TASK run on olivine-type CoPO4 (remark: not the ground state) finished: computed maximum bandgap in the neighbourhood of the Fermi energy = 0.654 eV, computed HOMO-LUMO gap = 0.654 eV
HSEsol run on FeNi5 (space group Cmmm), (010) surface, 15.6 Å film finished: DOS within ~0.2 eV of EF = 0.266 states/eV per atom, highest spin moment of any atom = 3.448 μB
PBEsol+DMFT run on MnAu5Al (space group P4/mmm), Zn substituting for Mn, 1 in 4 finished: largest persistent d-electron local moment in the paramagnet = 3.958 μB, largest instantaneous d-shell magnetic moment = 4.025 μB
r2SCAN+SOC run on Zn3Pt12Nb (space group #123), Au replacing Pt (AuPt) (site 1 of 5), 1 of 24 replaced finished: DOS within ~0.4 eV of EF = 0.624 states/eV per atom
PET-OMat-S (machine-learned potential) run on CuAu9 (space group #10) (remark: doubtful) finished: volume = 17.4 Å^3/atom
PET-OMat-S (machine-learned potential) run on NiPt2Cs2Se4 (space group #69) finished: volume = 30.5 Å^3/atom
DFT-r2SCAN run on ZnAg2La5 (space group #140) finished: DOS within ~0.4 eV of EF = 1.093 states/eV per atom
rev-vdW-DF2+U run on BaSr5TiO8 (space group P4/mmm), middle pair (remark: doubtful: it includes the strain energy of another functional's geometry) finished: E(pair) − E(isolated defects) = 0.005 eV